{"compound": "cubic perovskite CsYbCl₃", "space_group": "Pm3̄m", "system": "uniaxial strain ∥ [110]: +1.6%", "method": "DFT (r2SCAN)", "lowest Γ-point phonon frequency excluding acoustic modes (imaginary reported as negative) [cm-1]": 39.74}
{"compound": "Cd₂Al₂O₅", "space_group": "R3m", "method": "DFT (r2SCAN)", "lowest Γ-point phonon frequency excluding acoustic modes (imaginary reported as negative) [cm-1]": 46.57}